DFT-r2SCAN gives Sc12AlSe16 (space group I-43m) a bulk modulus of 70 GPa.
r2SCAN+rVV10 predicts that CsKBa4O5 (space group P2/m) has a bulk modulus of 33 GPa.
r2SCAN+U predicts that FeTi3TaO10 (space group P4_2nm) has a highest magnetic moment on any atom of 4.02 μ_B, a μ_0M of 0.00 T and an energy change from FM to the most stable non-FM ordering of -8 meV per magnetic atom.
r2SCAN+rVV10 predicts that SnS2 (space group R-3m) has an atomic volume of 23.1 Å³ per atom.
DFT-r2SCAN gives ZrTa2C2 (space group R-3m) a net spin moment of 0.00 μB/atom.
DFT-r2SCAN gives Cs2SrF4 (space group I4/mmm) a net spin moment of 0.00 μB/atom.
r2SCAN+rVV10 predicts that KIr2B2 (001) (space group I4/mmm) (another cut) has a surface energy per unit area of 0.83 J/m2.
r2SCAN+D4 predicts that Lu6Y4Te15 (space group C2/m) has a density ρ of 6.49 g/cc and a decomposition energy ΔE_d (compound minus competing phases) of 31 meV/atom.